Simulation summary

The (01-12) surface of CaAu3Al7 (space group R-3c) was studied in DFT (r2SCAN), where its γ_surf equals 1.17 J m-2.
Within DFT (r2SCAN), Sn3GeO8 (space group C2/c) is found to have a mass per unit volume of 6.91 g/cm^3, an energy above the convex hull of competing phases of 32 meV atom⁻¹ and an energy of cohesion of 4.82 eV/atom.
a ZrW2N4(110) slab (space group Pbcn, orthorhombic) was studied in DFT (r2SCAN), where its γ_surf equals 2.59 J m-2.
Within DFT (r2SCAN), MgSc3ZrN5 (space group Cm, monoclinic) is found to have a mean atomic volume of 11.4 Å³ per atom.
Within DFT (r2SCAN), a Nb5N6(11-20) slab (space group P6_3/mcm, hexagonal) is found to have a work function of 3.68 eV.
Ba2P2S6 (barium hexathiodiphosphate(IV)) (space group P2_1/c, monoclinic) was studied in an estimate of Ce³⁺'s light (r2SCAN+U ΔSCF and a learned potential's force constants), where its estimated Ce³⁺ Stokes shift equals 0.23 eV and its estimated spectral width of each of the two luminescence bands of trivalent cerium at 300 K equals 187 meV.
Within DFT (r2SCAN), Li2PdPtIn (space group R3m, rhombohedral) is found to have a magnetic moment per atom of 0.00 μB per atom.
Within DFT (r2SCAN), Hf10Nb6C15 (space group Im-3m, cubic) is found to have a magnetic moment per atom of 0.00 μB per atom.
a Li3Bi3Te2O12(110) slab (space group Ia-3d, cubic) was studied in DFT (r2SCAN) (remark: perhaps lowered by a distortion), where its γ_surf equals 1.45 J m-2.
Within BEEF-vdW, on RPBE's structures, a (112)-oriented surface of LaPt2B2C (lanthanum platinum borocarbide) (space group I4/mmm, tetragonal) is found to have an energy of adsorption Ead of hydrogen at the BEEF-vdW level of -0.11 eV, an E_ads of CH3 (BEEF-vdW) of 0.34 eV and a ΔE_H* − ΔE_CH3* (BEEF-vdW) of -0.45 eV.
Ta2NbAl3B12 (space group P6/mmm, hexagonal) was studied in DFT (r2SCAN), where its mass per unit volume equals 6.94 g/cm^3, its energy above the convex hull of competing phases equals 39 meV atom⁻¹ and its density of states at the Fermi energy equals 0.12 per eV per atom.
Pb8Zr7TcO24 (space group R3, rhombohedral) was studied in DFT (r2SCAN) (remark: the magnetic order is undecided), where its magnetic moment per atom equals 0.07 μB per atom.
Within DFT (r2SCAN), NbCo4P2 (space group P4_2/mnm, tetragonal) is found to have a mean atomic volume of 11.5 Å³ per atom.
CaGa2O4 (space group Pna21) was studied in DFT (r2SCAN), where its mass per unit volume equals 4.43 g/cm^3, its energy above the convex hull of competing phases equals -2 meV atom⁻¹ and its energy of cohesion equals 5.16 eV/atom.
Within r2SCAN+rVV10, TlBaCaY(C2O4)4·8H2O (space group I-4, tetragonal) is found to have a shear modulus G of 9 GPa and an elastic modulus (E) of 24 GPa.
Sc12AlSe16 (space group P2/m) was studied in DFT (r2SCAN), where its mean atomic volume equals 22.2 Å³ per atom.